Calculated properties

Task: estimate the LAK on r2SCAN geometries result for an In atom (bonded to 5 O at 2.06 to 2.25 Å) in amorphous InGaZnO4 with a low mass density of 5.53 g cm⁻³ (non-defective cell, melt-quench realization 7) (remark: such values missed their lab check, which had only other elements; a learned potential made the glass).
Answer: quadrupole coupling C_Q of ¹¹⁵In 136 MHz

Task: estimate the HSE06 on r2SCAN geometries result for an In atom (with a share of the trapped electrons; neighbours O at 2.08, 2.12, 2.22 and 2.33 Å; nearest metal In at 2.79 Å; 2.96 Å from the defect) at interstitial H (charge -1; as a hydroxyl; nearest metals Zn at 2.4 Å, Zn at 2.5 Å, Zn at 2.6 Å, Zn at 2.6 Å and Zn at 2.7 Å) in amorphous indium zinc oxide with an atomic In:Zn ratio of 1:3 (remark: such values missed their lab check, which had only other elements; a learned potential made the glass; it may ionize in a larger cell; metals trap two of the electrons, and in HSE06 such forms are almost never as stable as charge +1).
Answer: quadrupole coupling C_Q of ¹¹⁵In 196 MHz and field-gradient asymmetry η 0.69

Task: estimate the r²SCAN result for an In atom (bonded to 6 O at 2.11 to 2.28 Å) in amorphous multicomponent oxide with In, Ga and Zn cations in a mole ratio of 2:1:2 (non-defective cell, melt-quench realization 4) (remark: such values missed their lab check, which had only other elements; a learned potential made the glass).
Answer: quadrupole coupling C_Q of ¹¹⁵In 147 MHz and field-gradient asymmetry η 0.74

Task: estimate the HSE06 on r2SCAN geometries result for an In atom (bonded to 5 O at 2.07 to 2.29 Å) (the lower in coupling of 2 such) in amorphous indium gallium oxide with an atomic In:Ga ratio of 3:1 (non-defective cell, melt-quench realization 2) (remark: such values missed their lab check, which had only other elements; a learned potential made the glass).
Answer: quadrupole coupling C_Q of ¹¹⁵In -188 MHz

Q: What does r²SCAN give for an In atom (bonded to 6 O at 2.12 to 2.30 Å) in amorphous In-Zn oxide (In:Zn = 1:1) (defect-free, quenched sample 4) (remark: such values missed their lab check, which had only other elements; a learned potential made the glass)?
A: The quadrupole coupling C_Q of ¹¹⁵In is -140 MHz and the field-gradient asymmetry η is 0.58.

Q: What does r2SCAN with semicore states give for an In atom (bonded to 6 O at 2.10 to 2.49 Å) in amorphous multicomponent oxide with In, Ga and Zn cations in a mole ratio of 2:1:1 (non-defective cell, melt-quench realization 2) (remark: such values missed their lab check, which had only other elements; a learned potential made the glass)?
A: The quadrupole coupling C_Q of ¹¹⁵In is 247 MHz.

Q: What does r²SCAN give for an In atom (bonded to 5 O; 2.87 Å from the defect) at interstitial H (charge +1; as a hydroxyl; nearest metals Zn at 2.2 Å, Ga at 2.4 Å, In at 2.5 Å, In at 2.8 Å and In at 2.9 Å) in amorphous multicomponent oxide with In, Ga and Zn cations in a mole ratio of 5:1:3 (remark: such values missed their lab check, which had only other elements; a learned potential made the glass)?
A: The quadrupole coupling C_Q of ¹¹⁵In is 271 MHz and the field-gradient asymmetry η is 0.50.

Task: estimate the HSE06 on r2SCAN geometries result for an In atom (bonded to 5 O; 3.23 Å from the defect) at interstitial H (charge +1; as a hydroxyl; nearest metals In at 2.9 Å, In at 2.9 Å, In at 2.9 Å, In at 3.1 Å and In at 3.1 Å) in amorphous In2O3 (remark: such values missed their lab check, which had only other elements; a learned potential made the glass).
Answer: quadrupole coupling C_Q of ¹¹⁵In -124 MHz